Ti5Si3 (pentatitanium trisilicide) [P63/mcm], Li in an interstitial position (Li_i); DFT-r2SCAN (remark: not checked against measurements); dissolution energy of Li, referenced to bulk Li 1.98 eV
hydrogenated amorphous carbon (a-C:H) with 36% H (modelled as C96H54), one NO molecule, at one cell's lowest site, centred 2.57 Å from the nearest atom of the undisturbed glass, closest contact O to H 2.45 Å; r2SCAN+rVV10 (remark: not checked against measurements; the glass is a bond-switching model; the search can miss sites where the gas takes an electron or reacts); insertion energy (from the gas phase, negative when bound) -0.47 eV; zero-point energy correction to the solution energy 0.02 eV